LAK on r2SCAN geometries predicts that an O atom (neighbours Zn at 1.91 Å (which has 4 O), Ga at 1.97 Å (5 O), In at 2.10 Å (5 O); 3.74 Å from the defect) at an O vacancy holding one H (charge -1; as H on metal; the missing O was bonded to 2 In and 2 Ga; nearest metals Ga at 2.1 Å, In at 2.4 Å, Ga at 2.4 Å, In at 2.8 Å and In at 3.2 Å) in a-InGaZnO4 (cooling rate 270 K/ps) (remark: such values missed their lab check; a learned potential made the glass; it may ionize in a larger cell; metals trap two of the electrons, and in HSE06 such forms are almost never as stable as charge +1; includes a lasting rearrangement of the glass) has a ¹⁷O quadrupole coupling constant (C_Q) of 3.63 MHz and a quadrupolar asymmetry parameter η_Q of 0.17.